crystal & space group & system & functional & remark & result \\
\hline
Ge & Fd-3m & slip by 1/2[1-10] on (111), in the glide set & PBEsol on r2SCAN geometries & not checked against measurements & γ_us (normal relaxation only) 3281 mJ/m² \\
orthorhombic iridium monosilicide (IrSi) & Pnma & slip along [010] on the (101) plane, slip between adjacent atomic layers 1.69 Å apart, cell setting with b < a < c & PBEsol on r2SCAN geometries & not checked against measurements & unstable stacking energy, atoms relaxed laterally as well as along the fault normal 1029 mJ/m² \\
tetragonal molybdenum disilicide (MoSi₂) & I4/mmm & slip along [100] on the (010) plane, cut between adjacent atomic planes with a spacing of 1.60 Å & LDA on r2SCAN geometries & not checked against measurements & unstable stacking energy, atoms relaxed laterally as well as along the fault normal 2352 mJ/m² \\
hexagonal yttrium (Y) & P6₃/mmc & slip by 1/3[21̄1̄0] on the (0001) plane & PBEsol on r2SCAN geometries & not checked against measurements & unstable stacking energy, atoms relaxed laterally as well as along the fault normal 169 mJ/m² \\
cubic lead (Pb) & Fm3̄m & slip by 1/2[110] on the (001) plane & LDA on r2SCAN geometries & not checked against measurements & γ_us (normal relaxation only) 203 mJ/m² \\
InP & F-43m & slip by 1/6[11-2] on (111), in the glide set & HSE06 on r2SCAN geometries & not checked against measurements & γ_us (normal relaxation only) 1111 mJ/m²; γ-surface energy at the full slip vector, atoms relaxed only perpendicular to the slip plane 20.8 mJ/m² \\
cubic palladium (Pd) & Fm3̄m & slip by 1/6[112̄] on the (111) plane, ε_⊥ = +3% (tension positive), energies as enthalpies at the resulting constant normal stress & DFT-r2SCAN & not checked against measurements & γ_us (normal relaxation only) 168 mJ/m²; fraction of the full slip at which the generalized stacking fault energy peaks, relaxed only along the normal 0.6; peak restoring shear stress from the GSFE curve, normal-only relaxation 2.71 GPa; γ-surface energy at the full slip vector, atoms relaxed only perpendicular to the slip plane 124 mJ/m² \\
hexagonal zinc (Zn) & P6₃/mmc & slip by 1/3[1̄21̄0] on the (101̄1) plane & LDA on r2SCAN geometries & not checked against measurements & unstable stacking energy, atoms relaxed laterally as well as along the fault normal 520 mJ/m² \\
ZrC & Fm-3m & slip by 1/6[-1-12] on (111) & DFT-r2SCAN & not checked against measurements; the energy rises all the way to the end & γ_us (normal relaxation only) 2759 mJ/m²; fraction of the full slip at which the generalized stacking fault energy peaks, relaxed only along the normal 1 \\
cubic boron arsenide (BAs) & F4̄3m & slip by 1/6[112̄] on the (111) plane, slip between the narrowly spaced planes (glide set), 10×10²⁰ valence-band holes per cubic centimetre & HSE06 on r2SCAN geometries & not checked against measurements & γ_us (normal relaxation only) 2176 mJ/m²; γ-surface energy at the full slip vector, atoms relaxed only perpendicular to the slip plane 49.9 mJ/m² \\
cubic gallium arsenide (GaAs) & F4̄3m & slip by 1/6[112̄] on the (111) plane, glide set, free-electron concentration of 10×10²⁰ cm⁻³ & LDA on r2SCAN geometries & not checked against measurements & γ_us (normal relaxation only) 1342 mJ/m²; γ-surface energy at the full slip vector, atoms relaxed only perpendicular to the slip plane 42.0 mJ/m² \\
cubic silicon carbide (SiC) & F4̄3m & slip by 1/2[11̄0] on the (110) plane & PBEsol on r2SCAN geometries & not checked against measurements & γ_us (normal relaxation only) 4879 mJ/m² \\
Ir & Fm-3m & slip by 1/6[11-2] on (111), under 3% compressive strain along the plane's normal, counting the work against that constant stress & LDA on r2SCAN geometries & not checked against measurements & γ_us (normal relaxation only) 913 mJ/m²; γ-surface energy at the full slip vector, atoms relaxed only perpendicular to the slip plane 401 mJ/m² \\
tetragonal tantalum phosphide (TaP) & I4₁md & slip along [010] on the (001) plane, cut between adjacent atomic planes with a spacing of 1.90 Å & DFT-r2SCAN & not checked against measurements & γ_us (normal relaxation only) 2656 mJ/m²; fraction of the full slip at which the generalized stacking fault energy peaks, relaxed only along the normal 0.5; peak restoring shear stress from the GSFE curve, normal-only relaxation 25.76 GPa \\
cubic aluminum antimonide (AlSb) & F4̄3m & slip by 1/2[11̄0] on the (110) plane & HSE06 on r2SCAN geometries & not checked against measurements & γ_us (normal relaxation only) 1327 mJ/m² \\
monoclinic gallium oxide (Ga₂O₃) & C2/m & slip along [010] on the (2̄01) plane, slip between neighbouring atomic layers 1.07 Å apart, cell setting with b < c < a & LDA on r2SCAN geometries & not checked against measurements & unstable stacking energy, atoms relaxed laterally as well as along the fault normal 678 mJ/m² \\
ZnSe & F-43m & slip by 1/6[11-2] on (111), in the glide set & HSE06 on r2SCAN geometries & not checked against measurements & γ_us (normal relaxation only) 708 mJ/m²; γ-surface energy at the full slip vector, atoms relaxed only perpendicular to the slip plane 11.9 mJ/m² \\
CoAl & Pm-3m & slip by 1/2[1-11] on (110), under 3% compressive strain along the plane's normal, counting the work against that constant stress & LDA on r2SCAN geometries & not checked against measurements & unstable stacking energy, atoms relaxed laterally as well as along the fault normal 1587 mJ/m² \\
hexagonal gallium nitride (GaN) & P6₃mc & slip by 1/3[11̄00] on the (0001) plane, glide set, ε_∥ = −2% (biaxial, in the slip plane, tension positive) & HSE06 on r2SCAN geometries & not checked against measurements & γ_us (normal relaxation only) 2153 mJ/m²; γ-surface energy at the full slip vector, atoms relaxed only perpendicular to the slip plane 60.5 mJ/m² \\
cubic gallium antimonide (GaSb) & F4̄3m & slip by 1/2[11̄0] on the (111) plane, shuffle-type slip, 2×10²⁰ h⁺/cm³ of free carriers & PBEsol on r2SCAN geometries & not checked against measurements & unstable stacking energy, atoms relaxed laterally as well as along the fault normal 801 mJ/m² \\
hexagonal gallium phosphide (GaP) & P6₃mc & slip by 1/3[1̄1̄23] on the (112̄2) plane, cut between adjacent atomic planes with a spacing of 1.23 Å & PBEsol on r2SCAN geometries & not checked against measurements & unstable stacking energy, atoms relaxed laterally as well as along the fault normal 1910 mJ/m² \\
CaF2 & Fm-3m & slip by 1/2[110] on (001), between atomic planes 1.36 Å apart & PBEsol on r2SCAN geometries & not checked against measurements & γ_us (normal relaxation only) 1114 mJ/m² \\
tetragonal niobium arsenide (NbAs) & I4₁md & slip along [100] on the (010) plane, cut between adjacent atomic planes with a spacing of 1.73 Å & PBEsol on r2SCAN geometries & not checked against measurements & unstable stacking energy, atoms relaxed laterally as well as along the fault normal 2129 mJ/m² \\
hexagonal aluminum nitride (AlN) & P6₃mc & slip by 1/3[1̄21̄0] on the (101̄0) plane, interplanar spacing 1.79 Å at the slip plane, free-electron concentration 10×10²⁰ cm⁻³ & DFT-r2SCAN & not checked against measurements & γ_us (normal relaxation only) 2656 mJ/m²; fraction of the full slip at which the generalized stacking fault energy peaks, relaxed only along the normal 0.5; peak restoring shear stress from the GSFE curve, normal-only relaxation 27.41 GPa \\